First-principles data

Ba-Ca-Rh-In compound BaCa$_{3}$Rh$_{8}$In$_{4}$ in R$\bar{3}$m, #166 by SevenNet-l3i5 (machine-learned potential) → volume 23 Å^3/atom
FeCo2NiSe6 in R3, Zn substituting for Co (site 1 of 2), 1 in 6 by DFT-PBEsol → substitutional energy 0.3 eV
strontium aluminum sulfide (SrAl$_{2}$S$_{4}$) in Cccm, #66, neutral S monovacancy (V$_{\mathrm{S}}$) (site 2 of 2), cell size N$_{atoms}$ = 28 by DFT-HSE06 → calculated largest gap near E$_{F}$ 2.712 eV, calculated HOMO-LUMO gap 2.712 eV
Ti-Ni compound Ti$_{3}$Ni$_{4}$ in R$\bar{3}$, #148, Y substitutional on Ti (Y$_{\mathrm{Ti}}$), site fraction 1/12 by DFT-PBEsol → DOS within ~0.4 eV of E$_{F}$ 0.843 states/eV per atom
Au-In compound Au$_{3}$In$_{4}$ in C2/m, #12, neutral In monovacancy (V$_{\mathrm{In}}$) (6-fold site), cell size N$_{atoms}$ = 28 by DFT-r2SCAN → DOS within ~0.4 eV of E$_{F}$ 0.380 states/eV per atom
ScSiSe$_{3}$ in R$\bar{3}$, #148, 2D slab, layer number N = 1 by rVV10 → conduction band minimum below the vacuum level 5.0 eV
Cr-Au compound CrAu$_{3}$ in I4/mmm, #139, neutral N interstitial (N$_{\mathrm{i}}$), cell size N$_{atoms}$ = 32 by DFT-r2SCAN → largest displacement of a host atom 0.282 Å
magnesium zirconium nitride (MgZr$_{2}$N$_{3}$) in Pnma, #62, Sn substitutional on Mg (Sn$_{\mathrm{Mg}}$), site fraction 1/8 by TM → DOS within ~0.4 eV of E$_{F}$ 0.180 states/eV per atom
Cd$_{4}$GeSe$_{6}$ in Cc, #9, In substitutional on Cd (In$_{\mathrm{Cd}}$) (site 2 of 4), site fraction 1/16 by PET-OMat-S (machine-learned potential) → substitutional energy 0.3 eV
Y-Pd-Au-Ag compound YPdAuAg in I$\bar{4}$m2, #119 by DFT-HSE06 → DOS within ~0.2 eV of E$_{F}$ 0.406 states/eV per atom, average band velocity magnitude at E$_{F}$ 5.724 10⁵ m/s
Zn$_{3}$CdS$_{3}$Se in P3m1, #156, neutral Zn monovacancy (V$_{\mathrm{Zn}}$) (site 5 of 6), cell size N$_{atoms}$ = 48 by r²SCAN+D3(BJ) (remark: doubtful: the moment doesn't fit the electron count, so bands are partly filled on this k-mesh) → net magnetic moment of the simulation cell (spin only) 0.970 Bohr magnetons, maximum local spin moment 0.290 Bohr magnetons
Mg-Y-Pt-Al compound MgYPt$_{4}$Al$_{2}$, (11$\bar{2}$0)-oriented film, ca. 9 Å thick, in the ordered crystal's own setting, outermost Mg sites occupied by Cd by DFT-HSE06 → work function φ 4.4 eV
tin selenide (SnSe$_{5}$) in C2/m, #12, 2D slab, layer count 2 by TASK → ionization potential (IP) 5.9 eV
tantalum chromium nitride (TaCrN) in P31m, #157 by BEEF-vdW → DOS within ~0.4 eV of E$_{F}$ 0.748 states/eV per atom
Pt$_{6}$Ba$_{2}$GeAs in R$\bar{3}$m, #166, P substitutional on As (P$_{\mathrm{As}}$), site fraction 1/4 by DFT-PBEsol → substitutional energy -1.0 eV
tin carbide (SnC) in C2/m, #12 by DFT-PBEsol → volume 16 Å^3/atom
Fe5Pt5Pd2 in C2/m by DFT-PBEsol → lattice parameter a 13.76 Å, length of lattice vector b 2.707 Å, lattice constant c 10.07 Å, density 14.80 g/cc, mean nearest-neighbour distance 2.615 Å, conventional unit cell angle β 118.6 °
yttrium aluminum oxide (Y$_{6}$Al$_{2}$O) in Fm$\bar{3}$m, #225, (111) surface, thickness t = 21.8 Å by DFT (LDA) → DOS within ~0.2 eV of E$_{F}$ 0.978 states/eV per atom
Hf-Mn-Zn compound Hf$_{6}$MnZn$_{5}$ in Immm, #71, (001) surface, thickness t = 6.8 Å by vdW-DF-cx → work function φ 3.9 eV
GeCr$_{2}$VSe$_{6}$ in R3, #146, Bi substitutional on Ge (Bi$_{\mathrm{Ge}}$), site fraction 1/4 by DFT-PBEsol → substitutional energy 0.3 eV
Co-Sn compound CoSn$_{2}$ in I4/mcm, #140, Au substitutional on Co (Au$_{\mathrm{Co}}$), site fraction 1/8 by r²SCAN+rVV10 → DOS within ~0.4 eV of E$_{F}$ 0.462 states/eV per atom
SnI2O6F2, P substituting for O (site 1 of 3) in a sheet, 1 in 18 by r²SCAN+rVV10 → net magnetic moment of the simulation cell (spin only) 1 Bohr magnetons, maximum local spin moment 0.566 Bohr magnetons
ordered Mg$_{0.2}$Cd$_{0.8}$Se(100) surface in I$\bar{4}$, #82, thickness t = 14.4 Å by BEEF-vdW → ionization potential (IP) 5.8 eV
Ru-Fe-Al compound RuFe$_{2}$Al$_{3}$ in P4/mmm, #123, (110) surface, thickness t = 6.2 Å by DFT-r2SCAN → total magnetic moment per atom 0.7 μ_B/atom